Calculated properties

The reaction SiH4(g) → SiH3* + H* (dissociative adsorption; SiH3 goes to the As atom and H to the Ga atom) at two bonded surface atoms (bare Ga and bare As) on bare GaAs(111)A(2×2) slab (A = 1.66 nm² per surface cell) was studied in HSE06-D3(BJ)//r2SCAN+rVV10 (remark: r2SCAN+rVV10 missed its lab check on barriers; a higher saddle may lie on the way), where its activation barrier from the adsorbed state equals 0.92 eV, its transition-state energy relative to the separated reactants equals 0.59 eV, its reverse barrier height Eb,rev equals 0.71 eV and its overall activation energy, largest rise from any state to a later one equals 0.92 eV.

Within HSE06-D3(BJ)//r2SCAN+rVV10, the reaction Mo(CO)6 → Mo(CO)5* + CO on amorphous SiO2 dried to 1.4 free OH per nm², with strained Si atoms exposed (A = 1.45 nm² per cell) (remark: r2SCAN+rVV10 missed its lab check on barriers; one patch of a glass that a learned potential made; the slab has a lower form) is found to have an Ea from the adsorbed state of 1.30 eV and a transition-state energy relative to the separated reactants of 0.53 eV.

The reaction O-H* + AsH3 → O-AsH2* + H2 on amorphous HfO2 with 6.7 OH per nm² (1.19 nm² cell) was studied in ωB97M-V//r2SCAN+rVV10 (remark: r2SCAN+rVV10 missed its lab check on barriers; a lower path may exist; one patch of a glass that a learned potential made), where its Ea from the adsorbed state equals 2.59 eV and its transition-state energy relative to the separated reactants equals 2.01 eV.

The reaction O-H* + SiMe3(NMe2) → O-SiMe3* + HNMe2 (SiMe3(NMe2) = (dimethylamino)trimethylsilane) on wurtzite-phase ZnO(0001) hydroxylated to a coverage of 5.6 bridge-bonded OH per nm² (A = 1.08 nm² per cell) was studied in r2SCAN+rVV10 (remark: this method missed its lab check on barriers; a lower path may exist; includes a rearrangement of the surface; the polar slab has an unscreened field), where its Ea from the adsorbed state equals 1.05 eV.

The reaction SiH2Cl2(g) → SiHCl2* + H* (dissociative adsorption) at the two atoms of one dimer (bare Si and bare Si) on otherwise Br-covered Si(001)-2×1 (2.36 nm² cell) was studied in rev-vdW-DF2//r2SCAN+rVV10 (remark: r2SCAN+rVV10 missed its lab check on barriers), where its activation barrier from the adsorbed state equals 0.45 eV, its transition-state energy relative to the separated reactants equals -0.19 eV, its reverse barrier height Eb,rev equals 1.80 eV and its overall activation energy, largest rise from any state to a later one equals 0.45 eV.

The reaction Cl* + H* → HCl(g) (recombinative desorption) at two bonded surface atoms (Ge-Cl and Ge-H) on otherwise H-covered Ge(110) (1.36 nm² cell) was studied in HSE06-D3(BJ)//r2SCAN+rVV10 with a ωB97M-V cluster correction (remark: r2SCAN+rVV10 missed its lab check on barriers), where its activation energy Ea equals 2.22 eV, its reverse activation energy from the adsorbed products equals 0.35 eV and its max(Ej − Ei) over all states i and later states j of the reaction path, including the desorbed state equals 2.22 eV.

Within r2SCAN+rVV10, the etch step COF2(g) → COF (on 1 O) + F (on 1 W) (COF2 breaking its C-F bond) on clean m-WO3(001) (surface area of 1.08 nm² per cell) (remark: not checked against measurements; a higher saddle may lie on the way) is found to have an intrinsic activation energy (relative to the adsorbed reactant) of 1.23 eV, a transition-state energy relative to the separated reactants of 0.42 eV, a transition-state energy relative to the final state, ETS − EFS of 0.55 eV and an overall energy barrier (largest energy rise from any state to any later state) of 1.23 eV.

The reaction GaH(g) + NH2* → NH(GaH2)* (insertion in a surface bond) at a surface Al atom on otherwise H-covered AlN(0001) (H on three top atoms in four, a neighbouring Al bears H, 1.00 nm² cell) was studied in rev-vdW-DF2//r2SCAN+rVV10 (remark: not checked against measurements; a lower path may exist; the surface rearranged as it relaxed), where its activation barrier from the adsorbed state equals 2.74 eV, its transition-state energy relative to the separated reactants equals 0.34 eV and its reverse barrier height Eb,rev equals 2.13 eV.